DFT results

r2SCAN+rVV10 run on AgInGa2Br8 (P-3) finished: Ga-site Vzz = -0.43 ×10²¹ V/m², electric field gradient asymmetry η at the gallium nucleus = 0.00, absolute value of the nuclear quadrupole coupling constant of gallium = 1.80 MHz, highest NQR transition frequency for Ga = 0.899 MHz
r²SCAN run on Ag1 Cu1 F6 Hg1 (P4_2nm) finished: magnetization M = 0.22 μ_B/atom
r²SCAN run on Fe1 Ga1 Mn1 Nb1 (F-43m) finished: computed bandgap energy = 0.00 eV
r²SCAN run on Co1 Ni5 Pt6 (Immm) finished: magnetization M = 0.75 μ_B/atom
r²SCAN run on Mn3 Nb2 Sc1 (P4/mmm) finished: d ln M/d ln V = 1.21, bulk modulus = 84.4 GPa
r²SCAN run on Co1 Ge2 La1 Mg1 (I-4m2) finished: formation energy from the elements = -0.50 eV/atom
r2SCAN+rVV10 shifted to the HSE06 gap run on CsNaTlAs (Imm2) finished: computed onset energy in excess of the band gap Eg = 0.15 eV, direct optical absorption onset E_onset at 10 μm⁻¹ = 1.46 eV, direct absorption coefficient at 589 nm = 25 per μm, ideal solar cell efficiency for a 0.5 μm thick absorber with direct absorption only = 11.3 %
r2SCAN+rVV10 run on Cs2MgPo2 (Ibam) finished: formation energy from the elements = -1.10 eV/atom
r²SCAN run on Ca1 Ge1 Rh3 Si1 (P-6m2) finished: Ca-site Vzz = 1.30 ×10²¹ V/m², electric field gradient asymmetry η at the calcium nucleus = 0.00, absolute value of the nuclear quadrupole coupling constant of calcium = 1.28 MHz, highest NQR transition frequency for Ca = 0.274 MHz, Rh-site Vzz = 5.92 ×10²¹ V/m², electric field gradient asymmetry η at the rhodium nucleus = 0.05
r²SCAN run on LaNiCu (C2/m) finished: La-site Vzz = 5.63 ×10²¹ V/m², electric field gradient asymmetry η at the lanthanum nucleus = 0.00, absolute value of the nuclear quadrupole coupling constant of lanthanum = 28.0 MHz, highest NQR transition frequency for La = 6.01 MHz, Ni-site Vzz = 5.51 ×10²¹ V/m², electric field gradient asymmetry η at the nickel nucleus = 0.47
r²SCAN run on Sr2IrAuAl4 (Amm2) finished: ε2^inter(0.5 eV) = 60, ε2^inter(0.75 eV) = 40, ε2^inter(1 eV) = 25, ε2^inter(1.25 eV) = 19, ε2^inter(1.5 eV) = 18, ε2^inter(2 eV) = 10
r²SCAN run on Al1 Ge2 Sc2 (P4/mbm) finished: number of electrons in occupied 4p states per Ge atom = 3.1, normalized first moment of the occupied Ge 4p projected density of states about EF = -3.74 eV
r²SCAN run on Ag2 Eu1 F2 S2 Sr1 (P4mm) finished: net magnetization = 0.54 T, DOS spin polarization at EF = 86 %
r²SCAN run on Ag2 Ge1 Hg1 S4 (I-42m) finished: 11 component of the elastic stiffness tensor in Voigt notation = 73.0 GPa, 12 component of the elastic stiffness tensor in Voigt notation = 54.5 GPa, 13 component of the elastic stiffness tensor in Voigt notation = 53.6 GPa, 33 component of the elastic stiffness tensor in Voigt notation = 76.8 GPa, 44 component of the elastic stiffness tensor in Voigt notation = 19.9 GPa, 66 component of the elastic stiffness tensor in Voigt notation = 25.8 GPa
r²SCAN run on Au1 Fe1 Pt6 (P4/mmm) finished: 450 nm reflectance = 68 %, 550 nm reflectance = 71 %, 633 nm reflectance = 73 %, 650 nm reflectance = 73 %
r²SCAN run on Ag5 Cu2 La4 (P2/m) finished: number of electrons in occupied 5d states per La atom = 2.3, normalized first moment of the occupied La 5d projected density of states about EF = -2.04 eV, number of electrons in occupied 4f states per La atom = 0.1, normalized first moment of the occupied La 4f projected density of states about EF = -1.93 eV, number of electrons in occupied 3d states per Cu atom = 9.7, normalized first moment of the occupied Cu 3d projected density of states about EF = -3.17 eV
r²SCAN run on Mo1 O6 Se1 Sr1 (P-1) finished: bulk/shear modulus ratio = 1.93, P-wave velocity VP = 4.58 km s⁻¹, S-wave velocity VS = 2.53 km s⁻¹, average sound velocity = 2.82 km s⁻¹, ΘD = 345 K, minimum lattice contribution to the thermal conductivity = 0.91 W m-1 K-1
r2SCAN+U run on Co1 Cu1 Ir1 O6 (P31c) finished: conduction-band density-of-states effective mass = 9.9 mₑ, effective DOS Nc (T = 300 K) = 7.8e+20 cm⁻³, energy offset of the next same-spin conduction band = 0.13 eV, hole effective mass = 6.1 mₑ, hole density-of-states effective mass = 15 mₑ, effective density of states in the valence band at 300 K = 1.5e+21 cm⁻³
r²SCAN run on Au1 Y2 Zn1 (P4/mmm) finished: 450 nm reflectance = 42 %, 550 nm reflectance = 45 %, 633 nm reflectance = 51 %, 650 nm reflectance = 53 %
r2SCAN+rVV10 run on S4 Sb1 Ti1 (C2/m) finished: 450 nm reflectance = 26 %, 550 nm reflectance = 26 %, 633 nm reflectance = 30 %, 650 nm reflectance = 32 %
HSE06 run on Pu1 Rb2 Se4 Sn1 (P2/m) (remark: HSE06 closes the semilocal gap, though in our runs on magnetic salts it nearly always widened so narrow a gap, so its electrons may have settled in another state) finished: computed bandgap energy = 0.00 eV
r²SCAN run on Lu6Mn23 (Fm-3m) finished: elastic shear modulus = 66.4 GPa, Young's modulus E = 152 GPa, Poisson's ratio = 0.15, ρ = 7.80 g/cc, bulk modulus = 71.8 GPa, elastic anisotropy (universal index) = 0.01
r2SCAN+rVV10 run on S5 Se1 Sr6 (C2/m) finished: pressure coefficient of the band gap dE_g/dP = -38.9 meV/GPa, computed dE_g/d ln V = 2.06 eV, computed aV (lowest direct gap) = 1.62 eV, bulk modulus = 52.9 GPa
r²SCAN run on Nd1 Ru1 Si1 (P4/nmm) finished: number of electrons in occupied 5d states per Nd atom = 2.2, normalized first moment of the occupied Nd 5d projected density of states about EF = -1.96 eV, number of electrons in occupied 4d states per Ru atom = 7.5, normalized first moment of the occupied Ru 4d projected density of states about EF = -2.50 eV, number of electrons in occupied 3p states per Si atom = 2.8, normalized first moment of the occupied Si 3p projected density of states about EF = -3.09 eV
r²SCAN run on Mg1 S8 V4 (P-1) finished: bulk elastic modulus = 59 GPa
r²SCAN run on Co2 La1 Sb2 (P4/nmm) finished: plasma frequency = 3.63 eV, Fermi velocity vF (rms) = 4.09 ×10⁵ m/s, ρ0λ product = 16.2 ×10⁻¹⁶ Ω m², minimum plasma frequency = 2.64 eV, highest plasma frequency ωp in any direction = 4.03 eV, product of bulk resistivity and mean free path (ρ0λ) along the optimal axis = 13.4 ×10⁻¹⁶ Ω m²
r²SCAN run on Au3 In1 Pd6 (P2_1/m) finished: formation energy from the elements = -0.24 eV/atom
r²SCAN run on Ba(O2)3 (C2/c) finished: valence-band hole effective mass at an angle of 28° to c = 1.9 mₑ, b-axis hole effective mass = 2.2 mₑ, hole effective mass at 28° from the normal to the bc plane = 3.4 mₑ
r2SCAN+rVV10 run on Ir2 La2 Te1 (P6_3/mmc) finished: maximum ρλ over the transport axes = 109 ×10⁻¹⁶ Ω m²
r²SCAN run on Ca2 Ga1 In5 (I4/mmm) finished: ε2^inter(0.5 eV) = 65, ε2^inter(0.75 eV) = 45, ε2^inter(1 eV) = 64, ε2^inter(1.25 eV) = 44, ε2^inter(1.5 eV) = 31, ε2^inter(2 eV) = 14
r2SCAN+rVV10 run on RbCmSe2 (R-3m) finished: average Bader volume per Rb atom = 28.4 Å^3, ⟨V_Bader⟩(Cm) = 20.9 Å^3, average Bader volume per Se atom = 38.2 Å^3
r²SCAN run on Ba2CuAu6Si (R-3m) finished: nearest-neighbour bond length d(Au–Si) = 2.45 Å, nearest-neighbour bond length d(Cu–Au) = 2.55 Å, nearest-neighbour bond length d(Ba–Au) = 3.52 Å